Simulation summary

- S adsorbed on clean Nb(110), coverage 6.5 nm⁻², 0.92 nm^2 surface supercell: r2SCAN+rVV10 (remark: from a provisional projection) ICOHP_avg,before of retained Nb–Nb back bonds for surface Nb that ends up bonded to 2 added S -2.13 eV, final-state average ICOHP of the unbroken back bonds to Nb of surface Nb atoms having 2 added S neighbours -1.80 eV